Simulation summary

According to PBEsol, an isolated Ru atom adsorbed at the B-type ledge of Pd(111) (triangular microfacet geometry) (remark: the same calculation in r2SCAN+rVV10 missed its lab check on barriers; the adatom is metastable, as it's lower once it enters or rearranges the surface) has a hopping barrier on the upper terrace of 0.082 eV, a hopping barrier along the step's foot of 0.591 eV, a barrier for descending the step by a hop, from its upper edge of 0.724 eV, a Ehrlich-Schwoebel barrier by a hop (descent saddle less terrace saddle) of 0.792 eV, a barrier for descending the step by exchange, from its upper edge of 0.000 eV and a Ehrlich-Schwoebel barrier by exchange (descent saddle less terrace saddle) of 0.067 eV. According to PBEsol, the Al monomer at an A step (square microfacet) on Mg(0001) (remark: the same calculation in r2SCAN+rVV10 missed its lab check on barriers; the adatom is metastable, as it's lower once it enters or rearranges the surface) has a hopping barrier on the upper terrace of 0.058 eV, a hopping barrier along the step's foot of 0.468 eV, a barrier for descending the step by a hop, from its upper edge of 0.412 eV, a Ehrlich-Schwoebel barrier by a hop (descent saddle less terrace saddle) of 0.354 eV, a barrier for descending the step by exchange, from its upper edge of 0.103 eV and a Ehrlich-Schwoebel barrier by exchange (descent saddle less terrace saddle) of 0.046 eV. At the r2SCAN+rVV10 level, the Ti monomer at an A step (square microfacet) on Rh(111) (remark: this method missed its lab check on barriers; the slab's magnetism may be an artefact) shows a hopping barrier on the upper terrace of 0.302 eV, a hopping barrier along the step's foot of 0.457 eV, a barrier for descending the step by a hop, from its upper edge of 0.731 eV, a Ehrlich-Schwoebel barrier by a hop (descent saddle less terrace saddle) of 0.741 eV, a barrier for descending the step by exchange, from its upper edge of 0.348 eV and a Ehrlich-Schwoebel barrier by exchange (descent saddle less terrace saddle) of 0.357 eV. At the RPBE level, a single In adatom at a B step (with a triangular microfacet) of Au(111) (remark: the same calculation in r2SCAN+rVV10 missed its lab check on barriers) shows a hopping barrier on the upper terrace of 0.050 eV, a hopping barrier along the step's foot of 0.081 eV, a barrier for descending the step by a hop, from its upper edge of 0.131 eV, a Ehrlich-Schwoebel barrier by a hop (descent saddle less terrace saddle) of 0.085 eV, a barrier for descending the step by exchange, from its upper edge of 0.222 eV and a Ehrlich-Schwoebel barrier by exchange (descent saddle less terrace saddle) of 0.176 eV. According to PBEsol, an isolated Sn adatom at a close-packed step edge of Mo(110) (remark: the same calculation in r2SCAN+rVV10 missed its lab check on barriers) has a hopping barrier on the upper terrace of 0.434 eV, a hopping barrier along the step's foot of 0.386 eV, a barrier for descending the step by a hop, from its upper edge of 0.856 eV, a Ehrlich-Schwoebel barrier by a hop (descent saddle less terrace saddle) of 0.644 eV, a barrier for descending the step by exchange, from its upper edge of 1.012 eV and a Ehrlich-Schwoebel barrier by exchange (descent saddle less terrace saddle) of 0.801 eV. At the RPBE level, an isolated Bi adatom at a close-packed step edge of Al(100) (remark: the same calculation in r2SCAN+rVV10 missed its lab check on barriers) shows a hopping barrier on the upper terrace of 0.539 eV, a hopping barrier along the step's foot of 0.329 eV, a barrier for descending the step by a hop, from its upper edge of 0.737 eV, a Ehrlich-Schwoebel barrier by a hop (descent saddle less terrace saddle) of 0.182 eV, a barrier for descending the step by exchange, from its upper edge of 0.961 eV and a Ehrlich-Schwoebel barrier by exchange (descent saddle less terrace saddle) of 0.406 eV. According to PBEsol, a single ruthenium adatom at a B step with a triangular microfacet on Ru(0001), with Ni in every third edge site (remark: the same calculation in r2SCAN+rVV10 missed its lab check on barriers; a lower route may have been missed; functionals disagree on its spin; the added element's arrangement is assumed) has a hopping barrier on the upper terrace of 0.718 eV and a hopping barrier along the step's foot of 0.745 eV. At the PBEsol level, a single Mo adatom at a B step (with a triangular microfacet) of Ti(0001) (remark: the same calculation in r2SCAN+rVV10 missed its lab check on barriers; the adatom is metastable, as it's lower once it enters or rearranges the surface; it may sink or react before it hops; the program warned about an electronic state) shows a hopping barrier on the upper terrace of 0.166 eV, a hopping barrier along the step's foot of 0.364 eV, a Ehrlich-Schwoebel barrier by a hop (descent saddle less terrace saddle) of 0.786 eV, a barrier for descending the step by exchange, from its upper edge of 0.014 eV and a Ehrlich-Schwoebel barrier by exchange (descent saddle less terrace saddle) of -1.092 eV. At the r2SCAN+rVV10 level, an isolated Nb atom adsorbed at the B-type ledge of Pt(111) (triangular microfacet geometry) (remark: this method missed its lab check on barriers; the adatom is metastable, as it's lower once it enters or rearranges the surface; the slab's magnetism may be an artefact) shows a hopping barrier on the upper terrace of 0.209 eV, a hopping barrier along the step's foot of 0.635 eV, a barrier for descending the step by a hop, from its upper edge of 0.923 eV, a Ehrlich-Schwoebel barrier by a hop (descent saddle less terrace saddle) of 0.987 eV, a barrier for descending the step by exchange, from its upper edge of 0.085 eV and a Ehrlich-Schwoebel barrier by exchange (descent saddle less terrace saddle) of 0.149 eV. At the PBEsol level, a single W adatom at a B step (with a triangular microfacet) of Re(0001) (remark: the same calculation in r2SCAN+rVV10 missed its lab check on barriers) shows a hopping barrier on the upper terrace of 0.399 eV, a hopping barrier along the step's foot of 0.454 eV, a barrier for descending the step by a hop, from its upper edge of 1.688 eV, a Ehrlich-Schwoebel barrier by a hop (descent saddle less terrace saddle) of 1.322 eV, a barrier for descending the step by exchange, from its upper edge of 0.855 eV and a Ehrlich-Schwoebel barrier by exchange (descent saddle less terrace saddle) of 0.489 eV. According to PBEsol, an isolated Ti atom adsorbed at the B-type ledge of Os(0001) (triangular microfacet geometry) (remark: the same calculation in r2SCAN+rVV10 missed its lab check on barriers) has a hopping barrier on the upper terrace of 0.424 eV, a hopping barrier along the step's foot of 0.343 eV, a barrier for descending the step by a hop, from its upper edge of 0.834 eV, a Ehrlich-Schwoebel barrier by a hop (descent saddle less terrace saddle) of 0.609 eV, a barrier for descending the step by exchange, from its upper edge of 1.381 eV and a Ehrlich-Schwoebel barrier by exchange (descent saddle less terrace saddle) of 1.156 eV. According to r2SCAN+rVV10, an isolated Sn adatom at a close-packed step edge of W(110) (remark: this method missed its lab check on barriers; the slab's magnetism may be an artefact) has a hopping barrier on the upper terrace of 0.491 eV, a hopping barrier along the step's foot of 0.419 eV, a barrier for descending the step by a hop, from its upper edge of 0.760 eV and a Ehrlich-Schwoebel barrier by a hop (descent saddle less terrace saddle) of 0.499 eV.